When 3C-SiC (space group F-43m) doped with 1.8×10²¹ cm⁻³ As occupying 3.7% of the C sites (periodic array of neutral dopants, at the undoped r2SCAN lattice, no spin-orbit coupling) is calculated with DFT (r2SCAN) (remark: the same calculation in HSE06 missed its lab check), the calculated change in the band gap on doping (between the host-like band edges) is -0.261 eV.

We ran DFT (r2SCAN) on SiGe (F-43m) with B on 3.7% of the Ge sites (8.7×10²⁰ cm⁻³) (ordered alloy, periodic array of neutral dopants, at the undoped r2SCAN lattice, no spin-orbit coupling) (remark: the same calculation in HSE06 missed its lab check) and found that its calculated change in the band gap on doping (between the host-like band edges) is -0.025 eV.